compound	symmetry	method	result
cubic Rb6Ba4Cu12Se13	Im-3	r²SCAN+rVV10	Ba quadrupolar coupling magnitude 41.4 MHz; Ba NQR frequency ν_NQR (highest line) 20.7 MHz; zz component of the Cu electric-field-gradient tensor in its principal axis system -3.05 ×10²¹ V/m²; quadrupole asymmetry parameter for copper 0.28; Cu quadrupolar coupling magnitude 16.2 MHz; Cu NQR frequency ν_NQR (highest line) 8.22 MHz
TiNb2Ge	Cmcm	r²SCAN	Ge quadrupolar coupling magnitude 23.3 MHz; Ge NQR frequency ν_NQR (highest line) 3.64 MHz